Calculated properties

Formula & Symmetry & Case & Functional & Remark & Result & observed \\
\hline
Mo4Nb & I4/m, No. 87 & - & PET-OMat-S (machine-learned potential) & - & stiffness matrix element C44 79.03 GPa; isotropic Poisson ratio (VRH) 0.319; speed of sound (longitudinal, polycrystalline) 6.097 km s⁻¹; speed of sound (shear waves, polycrystal) 3.145 km s⁻¹; ΘD (elastic) 413.9 K & Nb0.2Mo0.8 (alloy, bcc, Im-3m): Debye temperature = 461 K (calorimetric) \\
Mn12Sn5 & R32, No. 155 & same cell size and shape as Mn12Ge5 & r²SCAN & - & DOS within ~0.4 eV of EF 0.727 states/eV per atom; spin polarization near the Fermi level 13.73 %; max. atomic spin moment ms 2.481 μB & - \\
ordered Ta0.5Nb0.5Rh3 & P4/mmm, No. 123 & - & PET-OMAD-S (machine-learned potential) & - & bulk modulus B 259 GPa & - \\
beta-Al2TiO5 & Cmcm & - & r²SCAN & - & mean atomic volume 10.2 Å³/atom & - \\
LiTaF6 & P4_2/mcm, No. 132 & - & PBEsol & - & mean atomic volume 12.3 Å³/atom & - \\
W2MnTe4Se2 & P3m1, No. 156 & - & LDA & not the ground state & DOS within ~0.2 eV of EF 0.326 states/eV per atom; spin polarization near the Fermi level -46.15 %; max. atomic spin moment ms 2.686 μB & - \\
Hf2NbGa2 & P4/mbm, No. 127 & - & PET-OMat-S (machine-learned potential) & without LO-TO splitting & highest-frequency Γ mode without LO–TO splitting 265 cm-1 & - \\
BaCo2F6 & P-31m, No. 162 & - & TASK & - & total magnetic moment per atom 0.67 μB per atom & - \\